## Ba$_{2}$CdP$_{2}$(100) (Cmc2$_{1}$), t$_{film}$ = 6.7 Å
optPBE-vdW results
calculated band gap: 0.64 eV

## YCuMoWO$_{8}$ (P1)
evGW0@r²SCAN results
onset of strong absorption (10 per μm): 2.242 eV
reflectance at 589 nm: 24.95 %
refractive index at 589 nm: 2.982
extinction coefficient at 589 nm: 0.192
refractive index at 193 nm: 2.360
extinction coefficient at 193 nm: 1.408

## ordered Ga$_{0.7}$Al$_{0.3}$(100) (C2/m), t$_{film}$ = 7.4 Å
hybrid DFT (HSE06) results
calculated band gap: 0.00 eV

## ZrP2O6F2 (P-3m1), sheet, 2 layers
r²SCAN+D3(BJ) results
electron affinity: 3.49 eV

## TiNb$_{7}$ (I4/mmm), Zr$_{Nb}$ (site 1 of 3), sublattice concentration 1/28
hybrid DFT (HSE06) results
substitution energy: 0.50 eV

## Y$_{2}$SbTe (R$\bar{3}$m)
PET-OMat-S (machine-learned potential) results
volume: 29.7 Å³/atom

## Ti$_{2}$Ir$_{2}$Sn (P4/mbm)
DFT (r2SCAN) results
density of states within about 0.4 eV of the Fermi level: 0.385 states/eV per atom

## CeScSi (I4/mmm), (001) surface, 7.8 Å film
DFT (r2SCAN) results
net magnetic moment: 0.68 μB/atom